HfIr2Ga in I4/mmm, -2.4% biaxial strain in the (001) plane, other dimensions held by HSE03+SOC → DOS within ~0.2 eV of E$_F$ 0.203 states/eV per atom, average v$_F$ 9.556 10⁵ m/s, E$_{strained}$ − E$_{unstrained}$ 30.90 meV/atom, direction-averaged in-plane stress σ$_{ip}$ (positive for tension) -14.07 GPa
W$_2$NbC$_2$Si in Amm2 by HSE06 → DOS within ~0.2 eV of E$_F$ 0.336 states/eV per atom
Nb$_4$W in R$\bar{3}$m by r²SCAN → DOS within ~0.2 eV of E$_F$ 1.087 states/eV per atom
Ba2Ni3S5 in Cmmm by PBEsol → DOS within ~0.2 eV of E$_F$ 0.885 states/eV per atom, spin polarisation near the Fermi level -12.61 %, max. atomic spin moment m$_s$ 0.230 μB
Y$_4$AsP$_2$Se in P2/m, -0.75% isotropic strain within the (001) plane by r²SCAN → DOS within ~0.2 eV of E$_F$ 0.206 states/eV per atom, E$_{strained}$ − E$_{unstrained}$ 1.376 meV/atom, direction-averaged in-plane stress σ$_{ip}$ (positive for tension) -1.260 GPa
V$_4$N$_3$ in I4/mmm, using the Nb$_4$N$_3$ cell parameters by r2SCAN+D3(BJ)-ATM+SOC → DOS within ~0.2 eV of E$_F$ 0.934 states/eV per atom
Au$_2$Cu$_3$AgIn$_2$ in C222 by vdW-DF2 (remark: doubtful) → DOS within ~0.2 eV of E$_F$ 0.335 states/eV per atom
Y$_3$Ag$_2$In in P4/mmm by r2SCAN+SOC → DOS within ~0.2 eV of E$_F$ 0.662 states/eV per atom
Ni3AgN in Pm-3m, #221, -1.5% biaxial strain in the (001) plane by TM → DOS within ~0.2 eV of E$_F$ 0.920 states/eV per atom, spin polarisation near the Fermi level -18.97 %, max. atomic spin moment m$_s$ 0.209 μB, E$_{strained}$ − E$_{unstrained}$ 6.223 meV/atom, direction-averaged in-plane stress σ$_{ip}$ (positive for tension) -6.211 GPa
B$_3$N$_2$As in P3m1, P = 8 GPa by HSE06 → DOS within ~0.2 eV of E$_F$ 0.060 states/eV per atom
ZrIrLiAl in F-43m, on the lattice of ZrIrCuAl by PBEsol+SOC → DOS within ~0.2 eV of E$_F$ 0.918 states/eV per atom
SrIr2B2N in I4/mmm, at 5 GPa by mBEEF → DOS within ~0.2 eV of E$_F$ 0.313 states/eV per atom
LaIrPt in P$\bar{6}$m2, using the LaIrNi cell parameters by rSCAN → DOS within ~0.2 eV of E$_F$ 0.430 states/eV per atom, average v$_F$ 2.701 10⁵ m/s
AlPdNiIn in F$\bar{4}$3m by HSE06 → DOS within ~0.2 eV of E$_F$ 0.286 states/eV per atom, average v$_F$ 11.60 10⁵ m/s, Hill shear modulus 31.69 GPa, Hill-averaged Young's modulus 88.71 GPa, stiffness matrix element C11 175.7 GPa, stiffness matrix element C12 133.2 GPa
Pb$_3$Si$_2$ in R$\bar{3}$m by r²SCAN → DOS within ~0.2 eV of E$_F$ 0.143 states/eV per atom
HfCo$_2$B$_2$ in I4/mmm by PBEsol → DOS within ~0.2 eV of E$_F$ 0.387 states/eV per atom, Hill shear modulus 179.1 GPa, Hill-averaged Young's modulus 439.2 GPa, stiffness matrix element C11 454.4 GPa, stiffness matrix element C12 188.2 GPa, stiffness matrix element C13 171.0 GPa